DFT results

- diamond cubic Si (space group Fd-3m), interstitial As, in its lowest form at each charge: HSE06 P_min (q = +1, E_F at VBM), lowest principal value of the elastic dipole tensor P_ij (P > 0 for expansion) 10.3 eV, middle eigenvalue of the elastic dipole tensor, charge state +1, E_F at the valence band maximum (positive for lattice expansion) 10.7 eV, largest principal value of the elastic dipole tensor in charge state +1 with the Fermi level at the VBM (positive for lattice expansion) 21.1 eV
- I-loss channel forming ZrI2⁻ in DEA to gaseous ZrI3: ωB97M-V//ωB97X-D3(BJ) (remark: not checked against measurements; includes a large, rough spin-orbit shift; a ground state's spin is unsure) thermochemical onset at 0 K 1.85 eV
- amorphous InGaZnO4 of low density (4.75 g/cm³), In atom (neighbours O at 2.14, 2.14, 2.15, 2.19, 2.23 and 2.48 Å; nearest metal Ga at 3.09 Å; 3.83 Å from the defect) at an O vacancy holding one H (charge 0; as H on metal; the missing O was bonded to 2 Ga and 1 Zn; nearest metals Zn at 1.7 Å, Ga at 1.7 Å, Ga at 2.7 Å, Ga at 3.6 Å and In at 3.8 Å): HSE06 on r²SCAN geometries (remark: a learned potential made the glass; it may ionize in a larger cell; this form is never the stable one in HSE06) s contribution to the local spin moment in the PAW sphere 0.006 electrons, spin-up minus spin-down p occupancy of the atom's PAW sphere 0.003 electrons, d component of the site-projected spin magnetisation (PAW sphere) 0.001 electrons
- RuCp2 adsorbed on bare monoclinic HfO2(001), molecularly adsorbed at 0.95 per nm²: RPBE-D3//r²SCAN+rVV10 (remark: not checked against measurements; the surface is metastable, as it has a lower form; a bond of the surface opens) adsorption energy E_ads (negative = exothermic) -0.89 eV
- unsupported (211) nanosheet comprising 5 cationic layers of antipolar Pbca-ZrO2, top and bottom surfaces each with 8 H2O added per 91 Å², Miller indices of the 10.1 × 5.3 × 5.1 Å cell: r²SCAN+rVV10 (remark: not checked against measurements) average Bader charge per surface H2O with 1 cation neighbor 0.00 e
- T-phase (P42/nmc) Hf0.5Zr0.5O2 (101) film with 5 layers of metal ions and vacuum on both sides, orientation given for a 3.6 Å × 3.6 Å × 5.2 Å cell, alternating hafnium and zirconium planes, biaxial strain ε = -3%, bare surfaces: r²SCAN+rVV10 (remark: this method missed its lab check) deviation of the cation interplanar spacing d_1,2 from its bulk value (planes indexed from the surface with positive polarization charge) -6.1 %, deviation of the cation interplanar spacing d_2,3 from its bulk value (planes indexed from the surface with positive polarization charge) -5.5 %, deviation of the cation interplanar spacing d_3,4 from its bulk value (planes indexed from the surface with positive polarization charge) -5.7 %, deviation of the cation interplanar spacing d_4,5 from its bulk value (planes indexed from the surface with positive polarization charge) -7.7 %
- NbSi2 (niobium disilicide) (space group P6222), isolated [10-10] wire in vacuum, 0.45 nm in diameter,, 9 atoms per unit cell, composition Nb3Si6: r2SCAN proportion of bulk bonds up to 3.14 Å long missing from the unrelaxed as-cut structure 53 %, fraction of atoms with CN < CN_bulk in the ideal bulk-truncated structure 100 %
- (0001)-oriented β-Si3N4 with 6.0 NH2 and 6.0 NH surface species per nm², band of the torsion of NH2 bonded to N (mixed with the skeletal bend at Mo bonded to four F and two N; one mode per cell) at the reacting site after the step N-MoF5* + N2H4 → N-MoF4(NHNH2)* + HF (earlier: MoF6 binds at N-H and loses F as HF; one surface proton had also moved), A_cell = 1.5 nm²: PBEsol (remark: not checked against measurements; the product may have lower forms; less sure, as it couples to atoms that were held) integrated IR absorption intensity per cell, polarised along the surface normal 0.5 km/mol